Simulation summary

Compound, Symmetry, System, Functional, Remark, Electron effective mass m* [m₀], measured
Ba2SrCdTe4, Imma, Imma atomic arrangement with 62% mixed pairs, DFT (LDA), -, 0.12, -
Ne, Im-3m, -, TASK, -, 0.81, "Ne (solid, Fm-3m): electron mass 0.5 m_e (from Wannier series of methyl iodide impurity, impurity absorption spectra)"
Sb7O5F11, C2, under 5 GPa pressure, DFT-r2SCAN, -, 1.18, -
Cs3Cu2I, P4/mmm, cell parameters taken from Cs3Au2I, DFT-PBEsol, -, 0.32, -
Pb2HgS2Br2, C2/m, -, rev-vdW-DF2, -, 0.45, -
Sn2Pb3S2Se3, R3m, -, DFT-r2SCAN, doubtful: the gap is so narrow that the bands may be inverted, 0.12, -
NaTaO3, Cmmm, -, DFT-HSE06, -, 0.50, -
Li8TiSnO8, Amm2, -, DFT-HSE06, -, 0.72, -